Computed values

triclinic CaTiP2O6 (space group P-1, triclinic) by r2SCAN+U → enthalpy of formation -2.8 eV per atom
triclinic MgZnGe2As3P (space group P1, triclinic) by r2SCAN+rVV10 → enthalpy of formation -0.3 eV per atom
body-centered cubic barium, spin-unpolarized by r²SCAN → enthalpy of formation 0.0 eV per atom
trigonal strontium molybdenum selenide (SrMo6Se6) (space group P-3, trigonal) by r2SCAN+rVV10 → enthalpy of formation -0.8 eV per atom
La2NiInO6 (space group P21/c) by r2SCAN+U → enthalpy of formation -2.6 eV per atom
TaRh6Sb (space group P4/mmm) by r²SCAN → enthalpy of formation -0.5 eV per atom
triclinic indium tungsten oxide (In3WO6) (space group P-1, triclinic) by r2SCAN+U → enthalpy of formation -1.8 eV per atom
hexagonal cobalt iron indium oxide (CoFe3In4O12) (space group P6_3/mmc, hexagonal) by r2SCAN+U → enthalpy of formation -1.7 eV per atom
triclinic rubidium holmium technetium germanide (Rb4Ho4TcGe) (space group P-1, triclinic) by r²SCAN → enthalpy of formation -0.2 eV per atom
monoclinic Ge2Se3 (space group C2, monoclinic) by r2SCAN+rVV10 → enthalpy of formation -0.2 eV per atom
monoclinic vanadium tin arsenide (VSnAs2) (space group P2_1/m, monoclinic) by r2SCAN+rVV10 → enthalpy of formation -0.3 eV per atom
orthorhombic Al3BC3 (space group Pnma, orthorhombic) by r²SCAN → enthalpy of formation -0.2 eV per atom
monoclinic vanadium nickel phosphide (VNi3P3) (space group P2_1/m, monoclinic) by r2SCAN+rVV10 → enthalpy of formation -0.5 eV per atom
orthorhombic barium strontium copper sulfide (BaSrCu2S3) (space group Pmmm, orthorhombic) by r²SCAN → enthalpy of formation -1.5 eV per atom
rhombohedral yttrium molybdenum selenide (YMoSe3) (space group R32, rhombohedral) by r2SCAN+rVV10 → enthalpy of formation -1.2 eV per atom
triclinic Bi2SiTe5 (space group P-1, triclinic) by r2SCAN+rVV10 → enthalpy of formation -0.2 eV per atom
monoclinic Sm2SiO5 (space group C2/c, monoclinic) by r²SCAN → enthalpy of formation -3.6 eV per atom
monoclinic europium tantalum sulfide (EuTa2S6) (space group C2/c, monoclinic) by r²SCAN → enthalpy of formation -1.3 eV per atom
orthorhombic gallium vanadium oxide (Ga2VO4) (space group Imma, orthorhombic) by r2SCAN+U+rVV10 → enthalpy of formation -2.2 eV per atom
monoclinic scandium vanadate (ScVO4) (space group P2/c, monoclinic) by r²SCAN → enthalpy of formation -3.1 eV per atom
orthorhombic copper iron nitride (CuFe5N4) (space group Cmc2_1, orthorhombic) by r²SCAN → enthalpy of formation 0.0 eV per atom
rhombohedral Cd3AsI3 (space group R3m, rhombohedral) by r²SCAN → enthalpy of formation -0.5 eV per atom
tetragonal thallium tin tantalum oxide (Tl2Sn2TaO5) (space group P4mm, tetragonal) by r²SCAN → enthalpy of formation -1.7 eV per atom
CrMn2Pd (space group P4/mmm) by r²SCAN → enthalpy of formation -0.3 eV per atom
Sr3LaWN5 (space group P21/c) by r²SCAN → enthalpy of formation -1.2 eV per atom
TiV2O5 (space group Cmcm) by r2SCAN+U → enthalpy of formation -2.8 eV per atom
orthorhombic indium niobium oxide (In2NbO5) (space group Pbcn, orthorhombic) by r²SCAN → enthalpy of formation -2.2 eV per atom
triclinic silver cobalt indium telluride (AgCo2InTe6) (space group P1, triclinic) by r2SCAN+rVV10 → enthalpy of formation -0.2 eV per atom
hexagonal cadmium gallium bismuth selenide (CdGaBiSe) (space group P6_3mc, hexagonal) by r2SCAN+rVV10 → enthalpy of formation -0.3 eV per atom
tetragonal silver copper gallium selenide (AgCuGa2Se4) (space group I-4, tetragonal) by r²SCAN → enthalpy of formation -0.5 eV per atom
AgBiTeSe (space group F-43m) by r2SCAN+rVV10 → enthalpy of formation -0.2 eV per atom
trigonal platinum gallium aluminum telluride (Pt2GaAlTe5) (space group P-3m1, trigonal), spin-unpolarized by r2SCAN+rVV10 → enthalpy of formation -0.3 eV per atom